At the transition-state theory on HSE06-D3(BJ)//r²SCAN+rVV10 level, the reaction Ru(C5H5)* + H2 → RuH* + CpH on amorphous SiO2 with 4.1 OH per nm², carrying the product of O-H* + RuCp2 → O-Ru(C5H5)* + CpH (cell footprint 1.45 nm², gas pressure set to 10 Pa) (remark: not checked against measurements; one patch of a glass that a learned potential made; the precursor's own reaction is doubtful; the slab has a lower form) shows an activation energy from the local Arrhenius slope for gaseous product desorption at 250 °C of 3.61 eV and a log10 k_des (k_des in s⁻¹) for the gaseous product at 250 °C of -16.1.